formula  symmetry  theory  result
half-Heusler MgCuSb  F4̄3m  r²SCAN  solar absorptance of a flat surface 57 %; −ε′/ε″ (800 nm) 0.00; reflectance R at λ = 800 nm 41 %; visible light transmittance of a film 10 nm thick 24 %; polarization-dependent reflectance difference (800 nm) 0 points; ratio of the two largest principal plasma energies (smaller/larger) 1
RhIrP  F4̄3m  r²SCAN  solar absorptance of a flat surface 38 %; −ε′/ε″ (633 nm) 0.00; reflectance R at λ = 633 nm 45 %; visible light transmittance of a film 10 nm thick 29 %; polarization-dependent reflectance difference (633 nm) 0 points